a-In-Ga-O (cation ratio In:Ga = 1:5), Ga atom (bonded to 4 O; 3.75 Å from the defect) at interstitial H (charge -1; as a hydroxyl; nearest metals Ga at 2.4 Å, Ga at 2.5 Å, In at 2.6 Å, Ga at 3.0 Å and Ga at 3.1 Å) by DFT (r2SCAN) (remark: such values missed their lab check; a learned potential made the glass; metals trap two of the electrons, and in HSE06 such forms are almost never as stable as charge +1) → ⁷¹Ga NMR quadrupolar coupling parameter C_Q -14.6 MHz, quadrupolar asymmetry parameter η_Q 0.67